First-principles data

cesium lead tin iodide Cs2PbSnI6 in Pmc21, No. 26, -0.75% isotropic strain within the (001) plane
functional: DFT (LDA)
energy relative to the unstrained cell: 0.366 meV/atom
mean in-plane stress, positive in tension: -0.181 GPa

bcc elemental iron, -1.5% isotropic strain within the (001) plane
functional: SevenNet-l3i5 (machine-learned potential)
energy relative to the unstrained cell: 1.521 meV/atom
mean in-plane stress, positive in tension: -1.360 GPa

niobium tungsten molybdenum sulfide NbWMo2S8 in Cm, No. 8, uniaxial [010] strain of +2.4%, laterally clamped
functional: GFN1-xTB (tight binding)
energy relative to the unstrained cell: 4.456 meV/atom
uniaxial stress, positive in tension: 3.424 GPa

Mg2SnSiN4 in I-4, No. 82, -1.5% isotropic strain within the (100) plane
functional: MACE-MPA-0+D3(BJ) (machine-learned potential)
energy relative to the unstrained cell: 3.308 meV/atom
mean in-plane stress, positive in tension: -2.885 GPa

ScPb2SbO6 in P4/mmm, No. 123, +3.6% isotropic strain within the (100) plane
functional: MACE-MPA-0 (machine-learned potential)
energy relative to the unstrained cell: 27.02 meV/atom
mean in-plane stress, positive in tension: 8.200 GPa

Al4P2AsSb in Pmm2, No. 25, +1% [100] uniaxial strain
functional: DFT-PBE
energy relative to the unstrained cell: 0.742 meV/atom
uniaxial stress, positive in tension: 1.031 GPa

MgCd2SSe2 in Imm2, -2.4% biaxial strain in the (001) plane
functional: DFT (LDA)
energy relative to the unstrained cell: 4.572 meV/atom
mean in-plane stress, positive in tension: -1.220 GPa

gallium aluminum phosphide Ga2AlP3 in I-4m2, No. 119, -0.8% isotropic strain within the (001) plane
functional: GFN1-xTB (tight binding)
energy relative to the unstrained cell: 0.945 meV/atom
mean in-plane stress, positive in tension: -0.853 GPa